We ran RPBE on rutile SnO2 [P42/mnm] (-1.5% biaxial strain in the (001) plane) and found that its energy difference ΔE with respect to the unstrained lattice is 4.956 meV/atom and its average in-plane stress (tensile positive) is -3.957 GPa.
When rhombohedral Li2BiSbO6 [R3, #146] ((0001) plane strained biaxially by +0.8%) is calculated with DFT (PBEsol), the energy difference ΔE with respect to the unstrained lattice is 1.072 meV/atom and the average in-plane stress (tensile positive) is 2.164 GPa.
When hexagonal PdCo5 intermetallic [P-6m2, #187] ((11-20) plane strained biaxially by -2.4%) is calculated with DFT (PBE), the total magnetic moment per atom is 1.43 μB/atom.
We ran TPSS on rhombohedral zinc metagermanate (ZnGeO3) [R3c, #161] (fixed ZnSnO3 cell) (remark: doubtful) and found that its hole effective mass (harmonic mean over directions) is 2.229 m₀.